[LDA] ScCu2GaO4 in P-3m1, (11-20) facet, 4.6 Å film (remark: doubtful: it includes the strain energy of another functional's geometry): surface energy γ = 1.30 J m⁻²
[PBEsol] gamma′-Fe3PdN, oxygen-on-nitrogen substitution, 25% O: lattice parameter along the a axis = 3.809 Å, ⟨d⟩ from the doped site to its 6 NNs = 1.940 Å, relative change in mean atomic volume = 0.764 %
[TPSS] CsScCl3 in P63/mmc, neutral chlorine vacancy defect, 30-atom cell: DOS near E_F (about ±0.4 eV) = 0.352 states/eV per atom
[PBEsol+SOC] In in P63/mmc, (0001) facet, 19.0 Å film: calculated VBM–CBM gap = 0.00 eV; vs experiment: bulk In (I4/mmm): band gap 0 eV (a metal, no gap)